DFT results

crystal; system; theory; remark; relative energy with respect to the ferroelectric Pca2_1 phase [meV per formula unit]
antipolar orthorhombic (Pbca) ZrO2 with Y on 12.5% of the cation sites, Ge on 6.25% of the cation sites and compensating vacancies on 3.12% of the O sites; stress-free, one quasi-random Zr26Y4Ge2O62 cell; HSE06 on r2SCAN+rVV10 geometries; "not checked against measurements; the polar phase is strongly distorted"; 8.9